First-principles data

r²SCAN gives a neutral Pd monovacancy (site 2 of 5) in Mg-Mn-Pd compound MgMnPd14 (P4/mmm, #123) (32-atom supercell) an average nearest-neighbor outward relaxation at the defect site of -0.037 Å and a max. displacement of host atoms of 0.045 Å. r²SCAN predicts that a neutral Sc monovacancy in ScCu4P2 (scandium copper phosphide) (P42/mnm, #136) (28-atom supercell) has an average nearest-neighbor outward relaxation at the defect site of 0.005 Å and a max. displacement of host atoms of 0.087 Å. r²SCAN gives neutral antisite Ir on the Te sublattice in IrAsTe (Pmn21, #31) (24-atom supercell) an average nearest-neighbor outward relaxation at the defect site of -0.103 Å and a max. displacement of host atoms of 0.202 Å. r²SCAN predicts that neutral antisite Co on the Pt sublattice (site 3 of 5) in V-Co-Pt compound VCoPt14 (P4/mmm, #123) (32-atom supercell) has an average nearest-neighbor outward relaxation at the defect site of -0.034 Å and a max. displacement of host atoms of 0.067 Å. r²SCAN predicts that a neutral Si monovacancy in Ta2RuSi2 (tantalum ruthenium silicide) (C2/m, #12) (30-atom supercell) has an average nearest-neighbor outward relaxation at the defect site of -0.084 Å and a max. displacement of host atoms of 0.268 Å. PBEsol predicts that a neutral Co-on-Cr antisite in InCr4CoSe8 (F-43m) (28-atom cell) has an average nearest-neighbor outward relaxation at the defect site of -0.083 Å and a max. displacement of host atoms of 0.100 Å. r²SCAN gives a neutral La monovacancy in La-Ni-Sn compound La2Ni2Sn (P4/mbm, #127) (30-atom supercell) an average nearest-neighbor outward relaxation at the defect site of -0.133 Å and a max. displacement of host atoms of 0.297 Å. r²SCAN predicts that a neutral Cu monovacancy in Hf-Pt-Cu compound HfPt6Cu (P4/mmm, #123) (32-atom supercell) has an average nearest-neighbor outward relaxation at the defect site of -0.014 Å and a max. displacement of host atoms of 0.035 Å. r²SCAN predicts that a neutral N monovacancy in Na3N (sodium nitride) (Pm-3m, #221) (32-atom supercell) has an average nearest-neighbor outward relaxation at the defect site of 0.111 Å and a max. displacement of host atoms of 0.111 Å. r²SCAN predicts that neutral antisite Hf on the Al sublattice (site 1 of 2) in Hf-Zr-Al compound HfZr12Al3 (P4/mmm, #123) (32-atom supercell) has an average nearest-neighbor outward relaxation at the defect site of 0.035 Å and a max. displacement of host atoms of 0.053 Å. r²SCAN predicts that a neutral Sc monovacancy in Sc-Pt-Zn compound ScPt2Zn3 (P6/mmm, #191) (36-atom supercell) has an average nearest-neighbor outward relaxation at the defect site of 0.033 Å and a max. displacement of host atoms of 0.043 Å. r²SCAN predicts that neutral antisite Fe on the Ba sublattice in Ba2FeTaO6 (barium iron tantalum oxide) (P4/mmm, #123) (30-atom supercell) (remark: not the ground state) has an average nearest-neighbor outward relaxation at the defect site of -0.007 Å and a max. displacement of host atoms of 0.263 Å. r²SCAN gives a neutral La vacancy in LaRhAsO (P4/nmm) (32-atom cell) an average nearest-neighbor outward relaxation at the defect site of 0.246 Å and a max. displacement of host atoms of 0.248 Å. r²SCAN gives a neutral Ca monovacancy (11-fold site) in Ca-Ga-Al compound Ca4Ga2Al (R-3m, #166) (28-atom supercell) an average nearest-neighbor outward relaxation at the defect site of -0.294 Å and a max. displacement of host atoms of 2.168 Å. PBEsol gives neutral antisite Zr on the Mg sublattice (next to 5 Au, 4 Mg and 4 Zr) in Mg-Zr-Au compound Mg3ZrAu2 (Pmc21, #26) (24-atom supercell) an average nearest-neighbor outward relaxation at the defect site of 0.025 Å and a max. displacement of host atoms of 0.141 Å. r²SCAN predicts that neutral antisite Pd on the Ca sublattice in Ca-Mn-Pd compound Ca2MnPd9 (P4/mmm, #123) (24-atom supercell) has an average nearest-neighbor outward relaxation at the defect site of -0.059 Å and a max. displacement of host atoms of 0.096 Å. r²SCAN predicts that a neutral Te vacancy (site 2 of 3) in Ti5Te8 (C2/m) (26-atom cell) has an average nearest-neighbor outward relaxation at the defect site of 0.429 Å and a max. displacement of host atoms of 0.507 Å. r2SCAN+D3(BJ) gives a neutral F vacancy (2-fold site) in PdHF6 (C2/m) (32-atom cell) an average nearest-neighbor outward relaxation at the defect site of 0.603 Å and a max. displacement of host atoms of 0.952 Å. PBEsol predicts that a neutral Ni monovacancy in Mo-Ni-Al compound Mo2NiAl5 (P4/mmm, #123) (32-atom supercell) has an average nearest-neighbor outward relaxation at the defect site of 0.001 Å and a max. displacement of host atoms of 0.015 Å. r²SCAN gives a neutral La monovacancy (next to 2 Ag and 10 Si) in La2AgSi3 (lanthanum silver silicide) (Fmmm, #69) (24-atom supercell) an average nearest-neighbor outward relaxation at the defect site of -0.003 Å and a max. displacement of host atoms of 0.077 Å. r²SCAN predicts that a neutral Li monovacancy in LiAg3Br4 (lithium silver bromide) (I-42m, #121) (32-atom supercell) has an average nearest-neighbor outward relaxation at the defect site of -0.064 Å and a max. displacement of host atoms of 0.108 Å. r²SCAN gives a neutral Zn monovacancy (next to 3 Se and 1 Te) in HgZnSeTe (P3m1, #156) (32-atom supercell) an average nearest-neighbor outward relaxation at the defect site of -0.037 Å and a max. displacement of host atoms of 0.190 Å. r²SCAN gives a neutral Ni-on-Zn antisite in Ni2ZnAl2 (P4/mbm) (30-atom cell) an average nearest-neighbor outward relaxation at the defect site of -0.064 Å and a max. displacement of host atoms of 0.132 Å. r²SCAN predicts that neutral antisite Sn on the Ag sublattice in AgSn4Sb5 (silver tin antimonide) (I4/mmm, #139) (50-atom supercell) (remark: doubtful: the cells may differ in a second way, such as a distortion that only some of them made, so their differences needn't come from the stated change) has an average nearest-neighbor outward relaxation at the defect site of 0.016 Å and a max. displacement of host atoms of 0.475 Å. r²SCAN gives a neutral Zn-on-Ta antisite in TaCu2Zn3 (P4/mmm) (24-atom cell) an average nearest-neighbor outward relaxation at the defect site of -0.025 Å and a max. displacement of host atoms of 0.046 Å. r²SCAN gives a neutral O monovacancy (next to 1 Ta and 1 Ti) in Sr4TaTi3O12 (strontium tantalum titanium oxide) (Im-3m, #229) (40-atom supercell) an average nearest-neighbor outward relaxation at the defect site of -0.040 Å and a max. displacement of host atoms of 0.058 Å. r²SCAN gives neutral antisite Zn on the Si sublattice in Ni3ZnSi2 (nickel zinc silicide) (P6/mmm, #191) (36-atom supercell) an average nearest-neighbor outward relaxation at the defect site of 0.072 Å and a max. displacement of host atoms of 0.076 Å. r²SCAN gives neutral antisite Nb on the Mo sublattice (site 3 of 3) in Nb-Mo-Pt compound Nb6Mo5Pt (C2/m, #12) (24-atom supercell) an average nearest-neighbor outward relaxation at the defect site of 0.022 Å and a max. displacement of host atoms of 0.027 Å. r²SCAN predicts that a neutral Al monovacancy in CdAl2Te4 (cadmium aluminum telluride) (P-42m, #111) (28-atom supercell) has an average nearest-neighbor outward relaxation at the defect site of -0.367 Å and a max. displacement of host atoms of 0.874 Å. r²SCAN predicts that a neutral Pd vacancy in YFePdSi2 (I-4m2) (25-atom cell) has an average nearest-neighbor outward relaxation at the defect site of -0.361 Å and a max. displacement of host atoms of 0.377 Å. r²SCAN gives a neutral Si vacancy (4-fold site) in Y3Pd2Si3 (P21/m) (32-atom cell) an average nearest-neighbor outward relaxation at the defect site of 0.112 Å and a max. displacement of host atoms of 0.188 Å. PBEsol predicts that a neutral Co monovacancy (next to 4 Co, 4 Cu and 4 Ru) in Ru-Co-Cu compound RuCo3Cu2 (Amm2, #38) (36-atom supercell) has an average nearest-neighbor outward relaxation at the defect site of -0.017 Å and a max. displacement of host atoms of 0.054 Å.